DFT results

TiCd2 (space group P4/nmm)
functional: PBEsol
bulk modulus: 83 GPa

α-NbPd3, -0.5% isotropic strain within the (110) plane
functional: HSE06
density of states within about 0.2 eV of the Fermi level: 0.333 states/eV per atom
mean Fermi velocity: 5.971 10⁵ m/s
energy relative to the unstrained cell: 0.931 meV/atom
mean in-plane stress, positive in tension: -2.009 GPa

KLaSrF6 (space group P3)
functional: PET-MAD-S 1.6 (machine-learned potential)
remark: doubtful
elastic constant C44: 31.41 GPa
Poisson's ratio (Hill average): 0.305
longitudinal speed of sound in a polycrystal: 4.918 km/s
transverse speed of sound in a polycrystal: 2.604 km/s
elastic Debye temperature: 350.1 K

CuInSSe (space group I2_12_12_1)
functional: SCAN+rVV10
remark: doubtful: it includes the strain energy of another functional's geometry
formation energy: -0.56 eV/atom